compound & method & remark & activation energy from the adsorbed reactant [eV] & Ea,app (from the gas-phase reactant) [eV] \\
\hline
decomposition of surface-bound CH2NH to surface-bound CH2 and NH on aluminum-terminated Al3Ta(110) & rev-vdW-DF2 & this method missed its lab check & 0.88 & -0.69 \\